formula & case & functional & remark & binding energy E_b of the hafnium 4f7/2 level with respect to the vacuum level of the surface without adsorbates (calibrated to one measured line) [eV] \\
\hline
HfO2(001) (monoclinic, clean surface) & surface Hf atom (bonded to 6 O, and to S of the adsorbate; 1.0 Å below the adsorbate-free surface's top heavy atom) beside reacted EtSH (split into C2H5S (on Hf) and H (on O)), adsorption density 0.95 nm⁻² & r2SCAN ΔSCF on r2SCAN+rVV10 geometries & its lab check passed, but had no case like this; the surface is metastable, as it has a lower form; its calibration, in a metal, may not carry over; other products may be lower; less sure for a transition metal in a compound & 22.26 \\